DFT results

non-SCC DFTB+LJ (tight binding) gives a free-standing 2D crystal of MoS2 (strained +2% along both in-plane axes) a lowest optical phonon at the zone centre (negative if imaginary) of 480.2 cm⁻¹.
DFT-PBE predicts that BaSrHfPbO6 (No. 25) has a lowest optical phonon at the zone centre (negative if imaginary) of -116.3 cm⁻¹, a mean electronic relative permittivity of 5.135 and a long-wavelength refractive index (mean over directions) of 2.266.
DFT-PBE gives LaB2 (No. 191) (+1.5% biaxial strain parallel to (11-20)) a lowest optical phonon at the zone centre (negative if imaginary) of 267.7 cm⁻¹.
DFT-r2SCAN predicts that omega-Ti ((10-10) plane strained biaxially by +3%, remaining dimensions unchanged) has a lowest optical phonon at the zone centre (negative if imaginary) of 120.0 cm⁻¹.
DFT-PBEsol gives AgBF4 (No. 63) a lowest optical phonon at the zone centre (negative if imaginary) of 15.14 cm⁻¹, a mean electronic relative permittivity of 2.211 and a long-wavelength refractive index (mean over directions) of 1.487.
GFN1-xTB (tight binding) gives AgCuI2 (P3m1) a lowest optical phonon at the zone centre (negative if imaginary) of 36.83 cm⁻¹.
PET-OMAD-S (machine-learned potential) predicts that Ge5Si (P-3m1) (-2% biaxial strain in the (0001) plane) has a lowest optical phonon at the zone centre (negative if imaginary) of 38.23 cm⁻¹.
PBE+D3(BJ) gives WMoSe4 (No. 187) ((0001) plane strained biaxially by +4.5%, remaining dimensions unchanged) a lowest optical phonon at the zone centre (negative if imaginary) of 22.90 cm⁻¹.
MACE-MPA-0 (machine-learned potential) gives Pb2TiRuO6 (No. 123) a lowest optical phonon at the zone centre (negative if imaginary) of -100.8 cm⁻¹.
DFT-r2SCAN predicts that Pb2TeS (R-3m) (+3% biaxial strain in the (0001) plane) has a lowest optical phonon at the zone centre (negative if imaginary) of -53.19 cm⁻¹.
Stillinger-Weber (force field) predicts that Cd3HgS2Se2 (No. 25) has a lowest optical phonon at the zone centre (negative if imaginary) of 60.42 cm⁻¹.
DFT-PBEsol predicts that Cd5HgS3Se3 (P3m1) has a lowest optical phonon at the zone centre (negative if imaginary) of 17.88 cm⁻¹.
DFT-r2SCAN predicts that KCdBi (No. 129) has a lowest optical phonon at the zone centre (negative if imaginary) of 26.68 cm⁻¹.
DFT-PBE predicts that SnSi3Ge4 (No. 215) has a lowest optical phonon at the zone centre (negative if imaginary) of 73.01 cm⁻¹.
DFT-PBE gives TiSiO4 (I41md) (remark: doubtful) a lowest optical phonon at the zone centre (negative if imaginary) of -100.8 cm⁻¹.
DFT-PBE predicts that wurtzite ZnSe (-2% biaxial strain parallel to (0001)) has a lowest optical phonon at the zone centre (negative if imaginary) of 54.18 cm⁻¹.
PET-OMat-S (machine-learned potential) predicts that RuIrO3 (No. 161) (remark: doubtful: it relaxed to a cell whose proportions differ from the given one's by over 8%) has a lowest optical phonon at the zone centre (negative if imaginary) of 151.1 cm⁻¹.
DFT-PBE predicts that TiSiC2 (No. 160) (+1% strain applied along the [0001] axis) has a lowest optical phonon at the zone centre (negative if imaginary) of 168.8 cm⁻¹.
PET-OMat-S+D3(BJ) (machine-learned potential) predicts that a free-standing 2D crystal of ScSbSe2Te has a lowest optical phonon at the zone centre (negative if imaginary) of 51.34 cm⁻¹.
PBE+D3(BJ) predicts that InGa3Se3S (No. 156) (+1% biaxial strain parallel to (0001)) has a lowest optical phonon at the zone centre (negative if imaginary) of 20.30 cm⁻¹.
EAM (force field) predicts that TiTaNi3Al3 (R3m) has a lowest optical phonon at the zone centre (negative if imaginary) of 45.98 cm⁻¹.
PET-OMat-S (machine-learned potential) predicts that PtNi2GeSi2 (No. 25) has a lowest optical phonon at the zone centre (negative if imaginary) of 49.63 cm⁻¹.
Stillinger-Weber (force field) predicts that Hg2SSe (No. 156) (+1% strain applied along the [0001] axis) has a lowest optical phonon at the zone centre (negative if imaginary) of 49.97 cm⁻¹.
PET-OMat-S (machine-learned potential) gives InAlN2 (No. 156) (+2% biaxial strain parallel to (0001)) a lowest optical phonon at the zone centre (negative if imaginary) of 155.1 cm⁻¹.